Simulation summary

We ran DFT-PBE on GaAl2InO6 in Pm (remark: doubtful: it includes the strain energy of another functional's geometry) and found that its energy of mixing from GaAl3O6 and GaIn3O6 in the Pm structure is -28.10 meV/atom.